Mg3TiNi2 (space group Fd-3m), neutral Ni vacancy, Ni-rich by r2SCAN → ΔE_f 1.89 eV
NSc3Zn (space group Pm-3m, cubic), (111) slab, terminated by a half layer of N, with Sc3Zn beneath by r2SCAN → work function φ 4.31 eV
HP3-S2Si, cobalt-on-silicon substitution (CoSi), growth conditions most conducive to defect formation by r²SCAN with HSE06 band edges → defect formation energy of the +2 charge state for E_F at the valence band edge 1.35 eV, defect formation energy of the +1 charge state for E_F at the valence band edge 1.24 eV, defect formation energy of the 0 charge state for E_F at the valence band edge 1.86 eV, defect formation energy of the -1 charge state for E_F at the valence band edge 3.36 eV, defect formation energy of the -2 charge state for E_F at the valence band edge 6.01 eV, defect formation energy of the -3 charge state for E_F at the valence band edge 10.73 eV
CaO4SiSr (space group P21/m, monoclinic), (010) slab, O-terminated, with SrCaSiO2 beneath, from the bulk band edges by r2SCAN → ionization potential 7.05 eV
Ba2CaCoF14V2 (space group C2/c, monoclinic), (100) slab, terminated by a half layer of F, with Ba beneath by r²SCAN+U → perpendicular relaxation of the outermost fluorine atoms away from the slab's central plane -0.01 angstrom
alpha-quartz O2Si (space group P3221, trigonal), carbon-copper pair (C_O–Cu_i) by HSE06 (remark: the host may rearrange around C_O–Cu_i(-3); C_O–Cu_i(-3) may not be converged; the host may rearrange around Cu_i(-1)) → E_bind (isolated defects minus complex) for (C_O-Cu_i) (q = -3) from C_O (q = -2) + Cu_i (q = -1) 0.15 eV
LiYW2O8 (space group P2/c), (100) surface, ending in O over half a plane of Li and O, from the bulk band edges by r2SCAN → ionization potential 7.57 eV
CoGeTe (space group Pbca, orthorhombic), oxygen-on-tellurium substitution (OTe) by r²SCAN with HSE06 band edges → number of unpaired electrons in the +1 charge state 1, number of unpaired electrons in the 0 charge state 0.00, number of unpaired electrons in the -1 charge state 1
Pb0.867Rh0.133Se (space group Fm-3m, cubic), substitutionally disordered alloy by r²SCAN+rVV10 (remark: The cell didn't keep the structure that is given, since its atoms moved up to 1.2 Å from their sites, so its values are those of a distorted form) → average volume per atom 27.4 Å^3/atom
PN2H (space group P212121), (010) surface, ending in N over H, from the bulk band edges by r2SCAN → CBM depth below vacuum 2.06 eV
Ba2F2S3Sn (space group Pnma, orthorhombic), (111) slab, terminated by a half layer of S, with a half layer of S, a half layer of Sn, a half layer of S and Sn beneath by r2SCAN → height of occupied surface states above the valence-band maximum (VBM) 0.37 eV, E_CBM − E_SS (lowest unoccupied surface state) 0.12 eV, isotropic surface stress f (tensile positive) 0.4 N/m
Co2MnGe0.5Sn0.5 (space group Fm-3m, cubic), substitutionally disordered alloy by r2SCAN → average Co–Ge bond length 2.48 angstrom, average Co–Sn bond length 2.56 angstrom